Computed values

β-Ga2O3 in C2/m, interstitial O next to interstitial O, charge +2, on the O site with 3 Ga at 1.84 to 1.94 Å, atom: O with 2 O at 1.42 to 1.44 Å and 1 Ga at 2.15 Å, part of the defect by r2SCAN → Bader charge of O (ground state) -0.17 e
bare NiAl(110), O atom (bonded to H and C, and to Al of the surface; donating an H bond to O) of intact adsorbed hexafluoroacetylacetone (enol), coverage 1.08 per nm² by r2SCAN on r2SCAN+rVV10 geometries → Bader charge of O (ground state) -1.31 e, Bader charge of O (with the core hole, counting its charge) -0.86 e, adsorbate's gain of Bader electrons with the core hole (which overstates the charge transfer) 0.58
monoclinic ordered Hf₀.₅Zr₀.₅O₂ in #7, O vacancy neighboring a Ga substitutional on Hf (V_O–Ga_Hf), polar orthorhombic phase, Hf and Zr in alternate (001) planes, charge +1, on the O site with 2 Hf at 2.04 to 2.14 Å and 1 Zr at 2.17 Å by r2SCAN → Bader charge of O (one atom 1.7 Å from the defect's centre) -1.35 e, Bader charge of O (one atom 1.9 Å from the defect's centre) -1.33 e, Bader charge of O (one atom 2.0 Å from the defect's centre) -1.32 e, Bader charge of O (one atom 2.6 Å from the defect's centre) -1.31 e, Bader charge of Zr (one atom 2.9 Å from the defect's centre) 2.64 e, Bader charge of O (mean over 2 atoms 3.0 Å from the defect's centre) -1.33 e
a-Al₂O₃ with F coverage of 7.2 nm⁻², surface O atom (bonded to 3 Al, and to Ga of the adsorbate; 2.0 Å below the adsorbate-free surface's top heavy atom) beside intact adsorbed GaMe3, coverage 0.90 per nm² by r2SCAN on r2SCAN+rVV10 geometries (remark: one small patch, and a learned potential made the glass; the surface is metastable, as it has a lower form; at best metastable, as a reacted form is lower; a bond of the surface opens) → Bader charge of O (ground state) -1.64 e, Bader charge of O (with the core hole, counting its charge) -0.96 e
ZnO (zinc oxide), Zn vacancy neighboring a Sn substitutional on Zn (V_Zn–Sn_Zn), charge 0 by r2SCAN → Bader charge of O (one atom 1.5 Å from the defect's centre) -1.23 e, Bader charge of O (one atom 1.6 Å from the defect's centre) -1.27 e, Bader charge of O (mean over 2 atoms 2.7 Å from the defect's centre) -1.27 e, Bader charge of Zn (mean over 2 atoms 2.9 Å from the defect's centre) 1.26 e, Bader charge of O (mean over 2 atoms 3.1 Å from the defect's centre) -1.24 e, Bader charge of O (one atom 3.4 Å from the defect's centre) -1.29 e
(101) face of alpha-cristobalite SiO₂ carrying 4.9 hydroxyls per square nanometre as single silanols, surface O atom (bonded to Si, and to Hf of the adsorbate; 0.3 Å below the adsorbate-free surface's top heavy atom) beside the adsorbed product of the step O-H* + HfCl4 → O-HfCl3* + HCl, coverage 0.61 per nm² by r2SCAN on r2SCAN+rVV10 geometries (remark: the product may have lower forms) → Bader charge of O (ground state) -1.42 e, Bader charge of O (with the core hole, counting its charge) -0.82 e
bare non-crystalline InGaZnO₄, O atom (bonded to Ru, and to In of the surface) of intact adsorbed RuO4, coverage 0.86 per nm² by r2SCAN on r2SCAN+rVV10 geometries (remark: one small patch, and a learned potential made the glass; less sure, as electrons probably drifted into a level that the hole pulls down) → Bader charge of O (with the core hole, counting its charge) -0.60 e, adsorbate's gain of Bader electrons with the core hole (which overstates the charge transfer) 0.58
baddeleyite-type hafnium oxide, H interstitial (Hᵢ), charge -1, atom: O with 4 Hf at 2.09 to 2.30 Å, 2.2 Å from the defect by r2SCAN → Bader charge of O (ground state) -1.34 e, change in the Bader charge of O (from the perfect crystal) 0.01 e
α-tin monoxide, O vacancy (V_O), charge +2 by r2SCAN → Bader charge of O (mean over 3 atoms 2.4 Å from the defect's centre) -1.31 e, Bader charge of Sn (mean over 4 atoms 2.4 Å from the defect's centre) 1.26 e, Bader charge of O (one atom 2.5 Å from the defect's centre) -1.32 e, Bader charge of O (mean over 2 atoms 3.8 Å from the defect's centre) -1.31 e, Bader charge of O (mean over 2 atoms 3.9 Å from the defect's centre) -1.31 e, Bader charge of Sn (mean over 4 atoms 4.3 Å from the defect's centre) 1.33 e
monoclinic zirconia in #14, Pt substitutional on Zr (Pt_Zr), charge 0 by r2SCAN → Bader charge of O (one atom 3.4 Å from the defect's centre) -1.30 e, Bader charge of Zr (one atom 3.6 Å from the defect's centre) 2.67 e, Bader charge of O (one atom 3.7 Å from the defect's centre) -1.30 e, Bader charge of Zr (one atom 3.7 Å from the defect's centre) 2.65 e, Bader charge of Zr (one atom 3.8 Å from the defect's centre) 2.66 e
metal-insulator-metal stack (amorphous Al₂O₃, TaN(001) electrodes, O excess of 4.8 atoms/nm²), O atom (bonded to 3 Al at 1.74 to 1.84 Å; 4.3 Å into the amorphous Al2O3 from the electrode's outer plane) in a stack by r2SCAN (remark: one small model of the interface; the stack has a lower, rebuilt form) → Bader charge of O (ground state) -1.72 e, gain of electrons on the atom with a core hole (in the bands within about 1 eV of the Fermi level) 0.00
hydroxylated anatase TiO₂(001) at a terminal OH coverage of 4.7 nm⁻², surface O atom (bonded to Ti; accepting an H bond from N, accepting an H bond from O; 0.2 Å below the adsorbate-free surface's top heavy atom) beside reacted SiMe2(NMe2)2 (turned into C6H19N2Si (with H from the slab, with no bond to the surface)), coverage 0.78 per nm² by r2SCAN on r2SCAN+rVV10 geometries (remark: the real surface's full reconstruction is left out; other products may be lower) → Bader charge of O (ground state) -1.09 e, Bader charge of O (with the core hole, counting its charge) -0.68 e
bare Si(100) slab with p(2×2) dimer buckling, O atom (bonded to C) of intact adsorbed CO2, coverage 0.85 per nm² by r2SCAN on r2SCAN+rVV10 geometries (remark: less sure, as electrons probably drifted into a level that the hole pulls down) → Bader charge of O (with the core hole, counting its charge) -0.67 e, adsorbate's gain of Bader electrons with the core hole (which overstates the charge transfer) 0.45
bare GaAs(110), O atom (bonded to C, and to Ga of the surface) of intact adsorbed acetic acid, coverage 0.74 per nm² by r2SCAN on r2SCAN+rVV10 geometries (remark: less sure, as electrons probably drifted into a level that the hole pulls down) → Bader charge of O (with the core hole, counting its charge) -0.74 e, adsorbate's gain of Bader electrons with the core hole (which overstates the charge transfer) 0.23
clean (10-10) surface of AlN, O atom (bonded to C) of intact adsorbed CO, coverage 1.08 per nm² by r2SCAN on r2SCAN+rVV10 geometries (remark: less sure, as electrons probably drifted into a level that the hole pulls down) → Bader charge of O (with the core hole, counting its charge) -0.65 e, adsorbate's gain of Bader electrons with the core hole (which overstates the charge transfer) 0.68
tetragonal Al₃Ru₂ in #139, O interstitial (Oᵢ), another low site, O next to 2 Al and 4 Ru, 1.54 Å from the nearest ideal Al site by r2SCAN → Bader charge of O -1.44 e, Bader volume of O 9.2 Å³